Within DFT-r2SCAN, intermetallic Ca2MgPt3Ga4 (#115) is found to have a shear modulus G of 21.9 GPa, a modulus of elasticity in tension of 61.1 GPa, a Poisson's ratio of 0.39, a crystallographic density Dx of 8.37 g cm⁻³, a bulk modulus −V(∂P/∂V) of 92.3 GPa and a universal anisotropy factor AU of 3.1.